DFT results

Q: What does DFT-r2SCAN give for the (10-10) face of Mg-Rh-Bi compound Mg6RhBi2 (space group P-62m, hexagonal) (14.0 Å thick film)?
A: The work function is 3.67 eV.

Q: What does DFT-HSE06 give for the (110) face of titanium aluminum antimonide (Ti4AlSb) (space group C2/m, monoclinic) (13.6 Å thick film)?
A: The work function is 2.97 eV.

Q: What does HSEsol give for the (100) face of yttrium nitride (Y4N3) (space group I4/mmm, tetragonal) (4.9 Å thick film)?
A: The work function is 2.34 eV.

Q: What does BEEF-vdW give for the (010) face of manganese (space group Cmcm, orthorhombic) (13.7 Å thick film)?
A: The work function is 4.82 eV.
Experimentally, Mn (I-43m) has a work function of 4 eV (approximate value).

Task: estimate the r2SCAN+SOC result for the (110) face of Mg-Hf-Au compound Mg3HfAu4 (space group P4/mmm, tetragonal) (9.1 Å thick film).
Answer: work function 4.09 eV

Q: What does DFT-r2SCAN give for the (110) face of Ca-Mg-In compound Ca3MgIn4 (space group P4/mmm, tetragonal) (13.1 Å thick film) (remark: doubtful: the cell's symmetry or starting geometry may have kept it from a lower structure)?
A: The work function is 3.37 eV.

Task: estimate the vdW-DF2 result for the (001) surface of Mg4Sn3 (space group Immm) (11.3 Å film).
Answer: work function 3.66 eV

Q: What does DFT-HSE06 give for the (100) face of Pt-Zn-Al compound Pt4ZnAl3 (space group I4/mmm, tetragonal) (10.0 Å thick film)?
A: The work function is 4.99 eV.

Q: What does DFT-HSE06 give for the (001) face of lutetium dodecaboride (space group Fm-3m, cubic) (11.1 Å thick film)?
A: The work function is 5.48 eV.
Experiment gives LuB12 (phase not stated) a work function of 4.3 eV (compact sample, effective value at 1900 K, thermionic emission).

Q: What does DFT-r2SCAN give for the (010) face of cobalt nickel silicide (CoNiSi2) (space group Pmc21, orthorhombic) (5.8 Å thick film)?
A: The work function is 4.30 eV.

Q: What does DFT-HSE06 give for the (10-11) surface of Sc3Zr2N4 (space group R-3m) (11.0 Å film)?
A: The work function is 3.68 eV.

Q: What does DFT-r2SCAN give for the (10-10) face of Ag2V3S6Se (space group P-62m, hexagonal) (14.1 Å thick film)?
A: The work function is 4.81 eV.

Q: What does DFT-PBEsol give for the (010) face of Hf6CN5 (space group Cmmm, orthorhombic) (6.8 Å thick film) (remark: doubtful)?
A: The work function is 2.28 eV.

Task: estimate the rMS-RPBEl result for the (100) face of La-Pd-Ag-Sn compound LaPdAgSn2 (space group P4/nmm, tetragonal) (6.8 Å thick film).
Answer: work function 3.68 eV

Q: What does TASK give for a (001) slab of Co-Ni-Al compound CoNi2Al2 (approximately 7 Å thick, indexed in the ordered unit cell, with Pt on the outermost Ni sites)?
A: The work function is 5.02 eV.

Task: estimate the DFT (LDA) result for the (10-10) face of niobium titanium carbide (NbTi2C3) (space group P-3m1, trigonal) (13.3 Å thick film).
Answer: work function 3.89 eV

Task: estimate the DFT-r2SCAN result for the (100) face of hafnium titanium nickel silicide (HfTiNiSi2) (space group I-4m2, tetragonal) (9.5 Å thick film).
Answer: work function 4.09 eV

Q: What does DFT-HSE06 give for a (10-11) slab of Au-In-Ga compound Au4InGa2 (ca. 11 Å thick, in the ordered crystal's own setting)?
A: The work function is 4.43 eV.

Q: What does mBEEF give for the (110) surface of WSnS3Se (space group Imm2) (15.3 Å film)?
A: The work function is 5.80 eV.

Task: estimate the TASK result for the (100) surface of Rh3Pd (space group I4/mmm) (7.6 Å film).
Answer: work function 4.66 eV

Task: estimate the DFT (LDA) result for the (001) face of U-Pt compound UPt (space group Cmcm, orthorhombic) (6.0 Å thick film) (remark: doubtful).
Answer: work function 3.98 eV

Task: estimate the MS-B86bl result for the (0001) face of V-Ir compound VIr3 (space group P63/mmc, hexagonal) (8.6 Å thick film).
Answer: work function 5.38 eV

Task: estimate the DFT (LDA) result for the (0001) face of Nb-W compound NbW2 (space group P-3m1, trigonal) (11.0 Å thick film).
Answer: work function 3.75 eV

Task: estimate the DFT-HSE06 result for the (001) face of Rh-Ni compound Rh8Ni (space group I4/mmm, tetragonal) (7.5 Å thick film).
Answer: work function 5.21 eV

Task: estimate the MS0 result for a (110) slab of Nb-W-Mo compound Nb2WMo (approx. thickness 9 Å, Ta instead of the outermost Mo).
Answer: work function 4.64 eV

Q: What does DFT-HSE06 give for a (10-10) slab of Zr8NO2 (approximately 12 Å thick, indexed in the ordered unit cell, with Se on the outermost O sites)?
A: The work function is 3.34 eV.

Q: What does AM05 give for the (100) face of La-Ni compound La3Ni (space group Pnma, orthorhombic) (10.5 Å thick film)?
A: The work function is 2.07 eV.

Task: estimate the DFT-PBEsol result for the (001) face of Pt-Ni compound PtNi2 (space group Cmcm, orthorhombic) (9.2 Å thick film).
Answer: work function 5.30 eV

Q: What does HISS give for the (100) surface of In6GaBi2 (space group C2/m) (9.2 Å film)?
A: The work function is 4.12 eV.

Task: estimate the DFT (LDA) result for a (111) film of Pt (about 9 Å thick, with Co for the outermost Pt).
Answer: work function 5.13 eV

Task: estimate the optB88-vdW result for the (001) face of Mo-Pt compound MoPt2 (space group Immm, orthorhombic) (16.5 Å thick film).
Answer: work function 5.70 eV

Task: estimate the DFT-PBEsol result for the (10-11) face of Mo-Ni compound Mo6Ni7 (space group R-3m, rhombohedral) (8.0 Å thick film).
Answer: work function 4.54 eV